Simulation summary

1. methylated amorphous SiO2 with 2.8 Si-CH3/nm² and 1.4 OH/nm² (model of SiOCH), reaction O-H* + Ru(dmbd)(CO)3 → O-Ru(CO)3(dmbd·H)* (Ru(dmbd)(CO)3 = tricarbonyl(2,3-dimethylbutadiene)ruthenium) at a full inhibitor layer of acetic acid (bound by AcOH + OH* → C2H3O2* + H2O; 0.7 per nm²), 1.45 nm² cell, gas at 10 Pa: transition-state theory on optB88-vdW//r2SCAN+rVV10 (remark: not checked against measurements; an unconfirmed saddle; one patch of a glass that a learned potential made; the slab may have a lower form; with estimated vibrations) base-10 logarithm of the unimolecular rate constant from the adsorbed state in s⁻¹ at 250 °C -10.6